When a cesium antisite on the sodium site (Cs_Na) in elpasolite ErNaCs₂Cl₆ is calculated with r2SCAN+rVV10 with HSE06 band edges (remark: further charges may be stable; 4f levels left out), the transition level above valence band (+1/0) is 1.78 eV and the transition level below conduction band (+1/0) is 4.93 eV. We ran r2SCAN+rVV10 with HSE06 band edges on interstitial Se in Janus SnSeS (P3m1) (remark: further charges may be stable) and found that its transition level above valence band (+4/+3) is 0.23 eV, its transition level below conduction band (+4/+3) is 1.40 eV, its transition level above valence band (+3/+2) is 0.57 eV, its transition level below conduction band (+3/+2) is 1.06 eV, its transition level above valence band (+2/0) is 0.64 eV and its transition level below conduction band (+2/0) is 0.98 eV.